Q: What does WC give for Mo2Al [P-3m1]?
A: The computed electronic band gap is 0.0 eV.

Task: estimate the HSE06 result for Mo4CuPt3 [Amm2].
Answer: electronic density of states near the Fermi level (within about 0.2 eV) 0.438 states/eV per atom

Q: What does PBEsol give for Mg2Zn3Se4Te [Imm2] (remark: without LO-TO splitting)?
A: The highest Γ-point phonon frequency is 328 1/cm.

Task: estimate the PBEsol result for SrRu2P2 [I4/mmm].
Answer: bulk modulus B_0 94 GPa

Q: What does HSE06 give for La2GeCN4F2 [C2/m] (remark: doubtful: it includes the strain energy of another functional's geometry)?
A: The formation energy from the elements is -1.4 eV atom⁻¹.

Q: What does PBEsol+D3(BJ) give for GaAl2P3 [I-4m2] (+2% (001) biaxial strain)?
A: The computed electronic band gap is 1.2 eV.

Q: What does PET-MAD-S 1.6 (machine-learned potential) give for LaAuGa2 [R-3m]?
A: The isotropic shear modulus μ (Hill approximation) is 37.57 GPa, the isotropic Young's modulus in the Voigt–Reuss–Hill (VRH) scheme is 97.12 GPa, the elastic modulus C11 is 155.9 GPa, the elastic modulus C12 is 64.64 GPa, the elastic modulus C13 is 44.05 GPa and the elastic modulus C33 is 104.8 GPa.

Q: What does BEEF-vdW give for MgCd2Sn [P4/mmm] (remark: without LO-TO splitting)?
A: The highest Γ-point phonon frequency is 176 1/cm.